DFT results

Task: estimate the r2SCAN result for Fe₅Pt₄Pd(1 1 0) surface in P4/mmm (5.7 Å film).
Answer: net magnetization 1.85 μB per atom

Q: What does r2SCAN give for a (010) slab of IrCo (about 8 Å thick ({0001} on the underlying hexagonal axes), with Ru for the outermost Co) (remark: doubtful)?
A: The net magnetization is 0.56 μB per atom.

Task: estimate the HSE03 result for NiGaO₃(0 0 1) surface in R3̄ (8.8 Å film).
Answer: net magnetization 0.20 μB per atom

Task: estimate the r2SCAN result for Zr₄MnRh₃(1 1 0) surface in P4/mmm (11.4 Å film) (remark: doubtful).
Answer: net magnetization 0.25 μB per atom

Task: estimate the r2SCAN result for a freestanding sheet of Sn₂NiF₆ in P3̄ (1 layer).
Answer: net magnetization 0.22 μB per atom

Task: estimate the PBEsol result for Mn₆BGe₂ in P6̄2m.
Answer: net magnetization 0.79 μB per atom

Task: estimate the r2SCAN+D3(BJ) result for a freestanding sheet of VTe₄ in P4/nbm (1 layer).
Answer: net magnetization 0.25 μB per atom

Task: estimate the PBEsol result for Sr₂CuFeO₃S(1 0 0) surface in P4/nmm (3.8 Å film) (remark: doubtful: a reported test of magnetic order or of stability may not show what is said of it).
Answer: net magnetization 0.60 μB per atom

Q: What does PBEsol give for RhCo₂Al₃(1 1 0) surface in P4/mmm (8.2 Å film)?
A: The net magnetization is 0.02 μB per atom.

Task: estimate the r2SCAN result for the (110) surface of CoCu3Al in I4mm (3.8 Å film).
Answer: net magnetization 0.39 μB per atom

Q: What does PBEsol give for WCo₅Pt₆(0 1 0) surface in Cmmm (5.7 Å film)?
A: The net magnetization is 0.79 μB per atom.

Q: What does PBEsol+SOC give for a (110) slab of CeAl (about 9 Å thick)?
A: The net magnetization is 0.41 μB per atom.

Task: estimate the LDA result for Ir₂CoZn(1 0 0) surface in I4̄m2 (3.7 Å film).
Answer: net magnetization 0.29 μB per atom

Q: What does r2SCAN give for ScMnPt₂ in I4/mmm?
A: The net magnetization is 1.12 μB per atom.

Task: estimate the PBEsol result for Fe₃RhPd₂ in Cmmm.
Answer: net magnetization 1.65 μB per atom

Q: What does r2SCAN give for NbMnRuAl in F4̄3m?
A: The net magnetization is 0.25 μB per atom.

Q: What does r2SCAN+rVV10 give for Co₂Al₃(101̄1) surface in R3̄m (9.4 Å film)?
A: The net magnetization is 0.48 μB per atom.

Q: What does r2SCAN give for the (100) surface of FeAsO4 in Pmn21 (5.8 Å film) (remark: not the ground state)?
A: The net magnetization is 0.83 μB per atom.

Q: What does HSE06 give for MgIrCoAl(1 1 0) surface in F4̄3m (4.2 Å film)?
A: The net magnetization is 0.50 μB per atom.

Q: What does PBEsol give for SrMnNiAs₂ in I4̄m2?
A: The net magnetization is 0.58 μB per atom.

Q: What does HSE06 give for a (110) slab of HfTa₂Mn₃ (about 9 Å thick)?
A: The net magnetization is 0.58 μB per atom.

Q: What does r2SCAN+SOC give for LaMn₂SiN in Cmcm (remark: not the ground state)?
A: The net magnetization is 0.87 μB per atom.

Task: estimate the HSE06 result for a (100) slab of Co₃Si (about 8 Å thick, with Ni for the outermost Co).
Answer: net magnetization 0.84 μB per atom

Task: estimate the PBEsol result for RuTlF₆(112̄0) surface in R3̄m (11.6 Å film).
Answer: net magnetization 0.38 μB per atom

Q: What does HISS give for thallium nickelate(0 0 1) surface in Pnma (7.8 Å film)?
A: The net magnetization is 0.20 μB per atom.

Task: estimate the LDA+SOC result for Sr₂Cu₂CoO₂Se₂(1 0 0) surface in I4/mmm (3.9 Å film).
Answer: net magnetization 0.29 μB per atom

Q: What does PBEsol give for a (100) slab of YPdAs (about 14 Å thick (on the ordered crystal's own axes), with Tb for the outermost Y)?
A: The net magnetization is 0.48 μB per atom.

Task: estimate the HSE06 result for CsNiI₃(101̄0) surface in P6₃/mmc (20.5 Å film) (remark: not the ground state).
Answer: net magnetization 0.40 μB per atom

Q: What does HSEsol give for neptunium monotelluride in Pm3̄m?
A: The net magnetization is 2.44 μB per atom.

Task: estimate the r2SCAN+rVV10 result for potassium chromite(112̄0) surface in P6₃/mmc (4.6 Å film) (remark: not the ground state).
Answer: net magnetization 0.75 μB per atom

Task: estimate the PBEsol result for mu-Nb₇Fe₆(101̄1) surface (12.6 Å film).
Answer: net magnetization 0.50 μB per atom

Q: What does MGGAC give for triiron aluminide(101̄0) surface in P6₃/mmc (8.8 Å film)?
A: The net magnetization is 1.97 μB per atom.